Formula  Space group  Case  Functional  Average transverse strain [%]
Ge1 Pt6 Si2  P6̄2m  -3% uniaxial strain along [11-20]  GGA-PBEsol  1.486